{"compound": "Ti2NbZnN", "space_group": "P4/mmm", "method": "r2SCAN", "remark": "metallic, and in good metals electrons carry most of the heat", "bulk over shear modulus": 2.54, "longitudinal sound speed [km/s]": 6.70, "transverse sound speed [km/s]": 3.40, "mean sound speed [km/s]": 3.81, "Debye temperature [K]": 470, "minimum lattice thermal conductivity [W/(m K)]": 1.3}
{"compound": "CaFe6Al6", "space_group": "Immm", "method": "r2SCAN", "remark": "metallic, and in good metals electrons carry most of the heat", "bulk over shear modulus": 1.43, "longitudinal sound speed [km/s]": 6.78, "transverse sound speed [km/s]": 4.08, "mean sound speed [km/s]": 4.51, "Debye temperature [K]": 554, "minimum lattice thermal conductivity [W/(m K)]": 1.4}
{"compound": "Sc6Mg7", "space_group": "R-3m", "method": "r2SCAN", "remark": "metallic, and in good metals electrons carry most of the heat", "bulk over shear modulus": 2.01, "longitudinal sound speed [km/s]": 5.95, "transverse sound speed [km/s]": 3.25, "mean sound speed [km/s]": 3.62, "Debye temperature [K]": 376, "minimum lattice thermal conductivity [W/(m K)]": 0.84}
{"compound": "Ti5FeSb2", "space_group": "I4/mcm", "method": "r2SCAN", "remark": "metallic, and in good metals electrons carry most of the heat", "bulk over shear modulus": 2.03, "longitudinal sound speed [km/s]": 5.62, "transverse sound speed [km/s]": 3.06, "mean sound speed [km/s]": 3.41, "Debye temperature [K]": 392, "minimum lattice thermal conductivity [W/(m K)]": 0.97}
{"compound": "Y6IrAg5", "space_group": "Cmmm", "method": "r2SCAN", "remark": "metallic, and in good metals electrons carry most of the heat", "bulk over shear modulus": 2.68, "longitudinal sound speed [km/s]": 3.95, "transverse sound speed [km/s]": 1.97, "mean sound speed [km/s]": 2.21, "Debye temperature [K]": 231, "minimum lattice thermal conductivity [W/(m K)]": 0.54}
{"compound": "Mn2CoZn", "space_group": "P4mm", "method": "r2SCAN", "remark": "metallic, and in good metals electrons carry most of the heat", "bulk over shear modulus": 1.59, "longitudinal sound speed [km/s]": 5.19, "transverse sound speed [km/s]": 3.04, "mean sound speed [km/s]": 3.37, "Debye temperature [K]": 426, "minimum lattice thermal conductivity [W/(m K)]": 1.1}
{"compound": "spinel zinc aluminum sulfide", "method": "r2SCAN", "bulk over shear modulus": 1.87, "longitudinal sound speed [km/s]": 7.04, "transverse sound speed [km/s]": 3.93, "mean sound speed [km/s]": 4.38, "Debye temperature [K]": 498, "minimum lattice thermal conductivity [W/(m K)]": 1.2}
{"compound": "Sr3Ta6Si4O26", "space_group": "P-62m", "method": "r2SCAN", "bulk over shear modulus": 1.23, "longitudinal sound speed [km/s]": 5.79, "transverse sound speed [km/s]": 3.61, "mean sound speed [km/s]": 3.98, "Debye temperature [K]": 498, "minimum lattice thermal conductivity [W/(m K)]": 1.3}
{"compound": "Ba2Pd2Ge", "space_group": "Fdd2", "method": "r2SCAN", "remark": "metallic, and in good metals electrons carry most of the heat", "bulk over shear modulus": 2.70, "longitudinal sound speed [km/s]": 3.19, "transverse sound speed [km/s]": 1.59, "mean sound speed [km/s]": 1.78, "Debye temperature [K]": 178, "minimum lattice thermal conductivity [W/(m K)]": 0.40}
{"compound": "Rb2AgNbS4", "space_group": "Fddd", "method": "r²SCAN+rVV10", "bulk over shear modulus": 2.08, "longitudinal sound speed [km/s]": 3.06, "transverse sound speed [km/s]": 1.66, "mean sound speed [km/s]": 1.85, "Debye temperature [K]": 179, "minimum lattice thermal conductivity [W/(m K)]": 0.38}
{"compound": "NbCo3B2", "space_group": "P6/mmm", "method": "r2SCAN", "remark": "metallic, and in good metals electrons carry most of the heat", "bulk over shear modulus": 1.66, "longitudinal sound speed [km/s]": 7.97, "transverse sound speed [km/s]": 4.61, "mean sound speed [km/s]": 5.12, "Debye temperature [K]": 714, "minimum lattice thermal conductivity [W/(m K)]": 2.1}
{"compound": "Tl3Ba2US6", "space_group": "C2/m", "method": "r²SCAN+rVV10", "bulk over shear modulus": 2.06, "longitudinal sound speed [km/s]": 3.07, "transverse sound speed [km/s]": 1.66, "mean sound speed [km/s]": 1.86, "Debye temperature [K]": 178, "minimum lattice thermal conductivity [W/(m K)]": 0.37}